With HSE06, we obtain for ordered AlP0.75As0.25 [I-42m, No. 121] (under uniaxial strain of -1.2% in the [001] direction) a calculated band gap Eg of 2.08 eV.
Calculations on C1 Gd3 Sc1 [Pm-3m, No. 221] (fixed Gd3ScO cell) with GGA-PBEsol yield a calculated band gap Eg of 0.00 eV.
Calculations on half-Heusler TiCoSb [F-43m] (-3% uniaxial strain along [110], other dimensions held) with sX-LDA yield a calculated band gap Eg of 0.49 eV.
With HSE06, we obtain for Ga1 O2 Se1 Y1 [P4mm, No. 99] a calculated band gap Eg of 2.10 eV.
With HSE06, we obtain for FrZnI3 [P63/mmc] a calculated band gap Eg of 2.90 eV.
Calculations on ordered Zr2Ge0.5Si0.5 [I422, No. 97] (-4.5% equibiaxial strain in (100)) with r2SCAN+rVV10 yield a calculated band gap Eg of 0.00 eV.
With OFR2, we obtain for Cr1 Nb5 [Cmmm, No. 65] a calculated band gap Eg of 0.00 eV.
Calculations on Ba1 Eu4 La1 [P4/mmm, No. 123] with HSE06 yield a calculated band gap Eg of 0.00 eV.
Calculations on Ag1 Au1 S4 [P2/c, No. 13] with HSE06 yield a calculated band gap Eg of 1.04 eV.
With HISS, we obtain for C2 Ge3 Nb1 Si4 [Imm2, No. 44] a calculated band gap Eg of 0.00 eV.
Calculations on Cu2 Sr1 Te2 [I4/mmm, No. 139] (under uniaxial strain of -1.2% in the [100] direction) with HSE12s+SOC yield a calculated band gap Eg of 1.06 eV.
Calculations on Ca1 Ru1 Sn1 [P4/nmm, No. 129] with HSE12s yield a calculated band gap Eg of 0.00 eV.